At the r²SCAN-D4/SMD//B3LYP-D4 level, the aqueous cleavage of the Ge-Ge bond of GeH3-GeH3 (a cluster model of germanium) by HF2⁻ with NH4⁺ (3 extra explicit H2O, [preassociated etchant] = 1 M, direct route, no adduct) (remark: this method missed its lab check) shows a G$_{rel}$ of the reactant complex (RC) at 25 °C, with the infinitely separated reactants set to zero of 33.1 kJ/mol, a free-energy level of the transition state relative to the separated reactants, Ge-F bond making with Ge-Ge scission and H transfer, 25 °C of 143.7 kJ/mol and a ΔG of the product complex vs. separated reactants (25 °C) of 34.8 kJ/mol.
At the DFT-r2SCAN level, a Ti-site vacancy (VTi) in anatase (TiO$_2$) (M$_{tot}$ = 2 μ_B at q = 0, M$_{tot}$ = 1 μ_B at q = -1, metastable state at q = 0) (remark: one charge is never the lowest (negative U); one vibration describes it poorly; from an extrapolated curve; such barriers missed their lab check, and real ones can be far lower) shows a ΔE$_b$ for electron capture, q = 0 (classical, from potential energy curves along the configuration coordinate) of 0.04 eV and an electron capture barrier from Marcus theory (initial charge state 0) of 0.09 eV.
At the DFT-r2SCAN level, a substitutional Li impurity at the Zr site (LiZr) in monoclinic ZrO$_2$ (space group #14) (q = -1) shows an O QTAIM charge (single atom, 2.0 Å from the defect centre, lower-valued of 2 site types there) of -1.34 e, a partial charge q from Bader analysis of one O atom 2.0 Å away from the defect center, the higher in signed value of 2 types there of -1.27 e, a net atomic charge from Bader analysis for one O atom 2.1 Å from the center of the defect of -0.71 e, a net atomic charge from Bader analysis for one O atom 2.2 Å from the center of the defect of -1.33 e, a net atomic charge from Bader analysis for one O atom 2.3 Å from the center of the defect of -0.75 e and an average net Bader charge of 2 oxygen atoms at a distance of 2.6 Å from the defect centre of -1.33 e.
At the r²SCAN-D4/SMD//B3LYP-D4 level, OH⁻-induced Ge–Ge cleavage of GeH$_2$(GeH$_3$)-GeH$_3$ in water (cluster model for Ge) (with 6 extra water molecules treated explicitly, 1 mol L⁻¹ etchant, direct pathway involving no adduct) (remark: this method missed its lab check; the change with temperature is unreliable; ωB97M-V's barriers for Ge and SiGe are far above those from measured etch rates) shows a log10 k (Eyring, per bond, k in s⁻¹, 80 °C, 1 M etchant) of -3.3.
At the HSE06 on r²SCAN+rVV10 geometries level, a free-standing (001) film of 6 cation layers cut from tetragonal (P42/nmc) Hf0.5Zr0.5O2 (indexed on a 3.6 × 3.6 × 5.2 Å cell, Hf and Zr in alternate planes, with 1 × (O replaced by 2 Cl) on each face per 26 Å² cell) (remark: not checked against measurements; the bare film is only metastable; it may have no barrier to the lower form; only metastable) shows a reaction energy ΔE$_r$ of the pristine film with HCl, releasing H$_2$O, per O replaced by 2 Cl (negative if favourable) of -0.113 eV and an ionisation energy minus that of the adsorbate-free film (taken from the bulk valence band edge, mean of both sides) of 1.08 eV.
At the RPBE level, cubic TaC (space group #225) (pure shear stress on the (001) plane in the [110] direction) (remark: not checked against measurements; in r2SCAN an instability sets in before the peak) shows an engineering shear strain at peak shear stress of 25.7 %.
At the r²SCAN+rVV10//rev-vdW-DF2 level, the reaction ZrBr2* + H* → ZrBr* + HBr* on Al-terminated D023-ZrAl3(110) (remark: the same calculation in rev-vdW-DF2 missed its lab check) shows an energy barrier measured from the isolated adsorbed reactants of 2.17 eV.
At the DFT-r2SCAN level, the complex formed by a substitutional N impurity at the O site and an Al-site vacancy (NO–VAl) in rhombohedral AlLaO$_3$ (space group #167) (q = +2) (remark: such values missed their lab check, which had only other elements) shows a La 3d initial-state CLS (binding-energy scale, perfect-crystal reference) of one atom at a distance of 4.1 Å from the defect centre of 0.12 eV.
At the PBEsol ΔSCF on r²SCAN geometries level, a substitutional Si impurity at the P site (SiP) in zinc-blende GaP (charge -1, atom: Si with 4 Ga at 2.35 Å, part of the defect) (remark: such values missed their lab check; one k-point can split like atoms by about 0.3 eV; the frozen core may make Si's shifts 10 to 20% too large) shows a Si 2p core-level binding energy shift relative to substitutional Si on the Ga site in charge state +1 of -3.21 eV.
According to PBEsol on rescaled r²SCAN geometries (VASP), interstitial H at the intrinsic stacking fault on (111) in cubic Al (space group #225) (remark: not checked against measurements) has a segregation energy for the most stable site in the planar fault, with negative values meaning binding of -0.059 eV and a segregation energy on the site near the fault that is lowest in r2SCAN but not in this method, negative if bound of -0.031 eV.
At the PBEsol ΔSCF on r²SCAN+rVV10 geometries level, a surface Ta atom (bonded to 5 N, and to C of the adsorbate; 2.6 Å below the adsorbate-free surface's top heavy atom) beside reacted CF (split into C (on N and Ta) and F (on Ta)) on clean c-TaN(100) with a distorted structure (surface coverage 0.65 nm⁻²) (remark: its lab check passed, but had no case like this; the thin slab distorts; the surface is metastable, as it has a lower form; the slab is probably too thin, so it may be 0.4 eV off; other products may be lower) shows a ΔBE(Ta 4f7/2) vs. the substrate peak of -0.63 eV.
According to r²SCAN+rVV10, the reaction Hf-O + HBr → Hf-Br + H-O of one molecule with one Hf-O bond in HfAl$_2$O$_5$ glass (at a typical 2.11 Å Hf–O bond (attacked Hf with CN = 7 to O, leaving O bound to 2 Al + 1 Hf, angles 100° and 101° to the bond), final state) (remark: a learned potential made the glass; other bonds change too; the molecule falls apart with no barrier; the attacked bond doesn't fully break) has an attacked-Hf Bader charge of 2.59 e, a net Bader charge on the departing O of -1.49 e, a q$_{Bader}$(Br of the molecule) of -0.71 e and a Bader charge on the transferred H atom of 0.64 e.